First-principles data

FeNi₂O₃ (space group #164) | DFT (PBEsol) | net magnetic moment: 1.30 μB per atom
CdFeCr₂O₆ (space group #26) | r2SCAN meta-GGA | net magnetic moment: 0.00 μB per atom
LiNi₂PbF₉ (space group #15) | PBE+U | net magnetic moment: 0.23 μB per atom
NiI2, sheet | WC | net magnetic moment: 0.66 μB per atom